B20 CoSi in P2_13, Sb in dilute solid solution by r²SCAN => enthalpy of solution of Sb 2.02 eV, solution energy of Sb referenced to its chemical potential at saturation 2.21 eV, lattice volume change per dissolved antimony atom 9.7 Å^3, solution enthalpy difference (at saturation minus from the element) 0.19 eV
Pt2Si3 in P6_3/mmc, Sb in dilute solid solution by r²SCAN => enthalpy of solution of Sb 0.66 eV, solution energy of Sb referenced to its chemical potential at saturation 0.84 eV, lattice volume change per dissolved antimony atom 9.5 Å^3, solution enthalpy difference (at saturation minus from the element) 0.18 eV
MnP-type NiSi, Sb in dilute solid solution by r²SCAN => enthalpy of solution of Sb 1.35 eV, solution energy of Sb referenced to its chemical potential at saturation 1.35 eV, lattice volume change per dissolved antimony atom 10.0 Å^3, solution enthalpy difference (at saturation minus from the element) 0.00 eV
CoSi4 in I4/mmm, Sb in dilute solid solution by r²SCAN => enthalpy of solution of Sb 1.40 eV, solution energy of Sb referenced to its chemical potential at saturation 1.40 eV, lattice volume change per dissolved antimony atom 11.2 Å^3, solution enthalpy difference (at saturation minus from the element) 0.00 eV
Co3NiSi4 in R3, Sb in dilute solid solution by r²SCAN => enthalpy of solution of Sb 2.78 eV, solution energy of Sb referenced to its chemical potential at saturation 2.78 eV, lattice volume change per dissolved antimony atom 10.2 Å^3, solution enthalpy difference (at saturation minus from the element) 0.00 eV
CoOs3Si4 in R3, Sb in dilute solid solution by r²SCAN => enthalpy of solution of Sb 1.90 eV, solution energy of Sb referenced to its chemical potential at saturation 2.03 eV, lattice volume change per dissolved antimony atom 9.2 Å^3, solution enthalpy difference (at saturation minus from the element) 0.12 eV